{"formula": "monoclinic Bi3SbS3", "sg": "P21/m, monoclinic", "case": "(100)-plane biaxial strain: +2%, cell clamped out of plane", "xc": "revM06", "calculated minimum vertical band gap [eV]": 2.333}
{"formula": "rhombohedral Sn2Ge5Se7", "sg": "R-3m, rhombohedral", "case": "(0001)-plane biaxial strain: +3%", "xc": "r²SCAN", "a [Å]": 4.166, "c-axis length [Å]": 68.07, "density [g/cm³]": 5.617, "nearest-neighbor distance averaged over all atoms [Å]": 2.890, "min. Ge–1NN distance [Å]": 2.858, "distance from germanium to the furthest atom in its first coordination sphere [Å]": 2.871}
{"formula": "CsTaAs2O8", "sg": "C2/m", "xc": "PBEsol", "atomic volume [Å³/atom]": 18.0}
{"formula": "orthorhombic SrCdF4", "sg": "Cmcm, orthorhombic", "xc": "EV93", "electron effective mass m* [m_e]": 0.60}